| Compound | Functional | Conduction-band density of states effective mass [m0] | Valence-band DOS effective mass [m0] |
|---|---|---|---|
| chalcopyrite ZnSiAs2 | r2SCAN, without spin-orbit coupling, at 300 K | 0.65 | 0.40 |